| formula | case | theory | remark | result |
|---|---|---|---|---|
| R3m InGaZnO4 with Si substituted for 4% of the Zn atoms (4.9×10²⁰ cm⁻³) | crystalline, Ga and Zn in distinct layers, ordered neutral dopants, lattice constants fixed at pristine r2SCAN values, dopant site symmetry m, SOC neglected | LAK on r2SCAN geometries | not checked against measurements | number of free electrons per dopant 2 |
| ZnSe (F-43m) with I on 3.12% of the Se sites (6.9×10²⁰ cm⁻³) | periodic array of neutral dopants, at the undoped r2SCAN lattice, no spin-orbit coupling | LAK on r2SCAN geometries | not checked against measurements | number of free electrons per dopant 1 |
| cubic BN (F-43m) with S at 1.56% of the N positions and a dopant density of 1.3 × 10²¹ /cm³ | periodic charge-neutral doping, pristine r2SCAN lattice constants, SOC not included | LAK on r2SCAN geometries | not checked against measurements | number of free electrons per dopant 1 |
| wurtzite CdSe (P63mc) with In on 2.78% of the Cd sites (4.9×10²⁰ cm⁻³) | periodic array of neutral dopants, at the undoped r2SCAN+rVV10 lattice, no spin-orbit coupling | HSE06 on r2SCAN geometries | not checked against measurements | number of free electrons per dopant 1; calculated band gap of the undoped host 1.556 eV |
| Zn2SnO4 (P4122) with a 1.56% Cl fraction on the O sublattice (7.7×10²⁰ cm⁻³) | periodic array of neutral dopants, site beside 3 Zn and 1 Sn, at the undoped r2SCAN lattice, no spin-orbit coupling | TASK on r2SCAN geometries | not checked against measurements | number of free electrons per dopant 1 |
| substitutionally Si-doped MgZnO2 (Pmc21, 6.25% of Mg sites, 1.3×10²¹ cm⁻³) | periodically doped ordered alloy, neutral impurities, r2SCAN cell parameters from before doping, excluding SOC | HSE06 on r2SCAN geometries | not checked against measurements | number of free electrons per dopant 2; calculated band gap of the undoped host 3.844 eV |
| Sb-doped Si3Ge (P-4m2, 1.56% of Ge sites substituted, 1.9×10²⁰ cm⁻³) | periodically doped ordered alloy, neutral impurities, r2SCAN cell parameters from before doping, excluding SOC | r2SCAN | not checked against measurements | number of free electrons per dopant 1 |
| cubic SrTiO3 (Pm-3m) with Sb at 12.5% of the Ti positions and a dopant density of 2.1 × 10²¹ /cm³ | periodic charge-neutral doping, pristine r2SCAN lattice constants, SOC not included | LAK on r2SCAN geometries | not checked against measurements; forms that distort the whole host were lower | number of free electrons per dopant 1 |
| Zn2SnO4 (P4122) with W on 25% of the Sn sites (3.1×10²¹ cm⁻³) | periodic array of neutral dopants, at the undoped r2SCAN lattice, no spin-orbit coupling | LAK on r2SCAN geometries | not checked against measurements; one dopant per cell can't show mixed charge states; dopant states pin the Fermi level, so the carrier count is an estimate | number of free electrons per dopant 0.02 |
| GaSb (F-43m) with 6.25% of the Ga atoms replaced by Si (1.1×10²¹ cm⁻³) | ordered doping with neutral centers, lattice parameters constrained to undoped r2SCAN+rVV10 values, excluding spin-orbit coupling | TASK on r2SCAN geometries | not checked against measurements | number of free electrons per dopant 1 |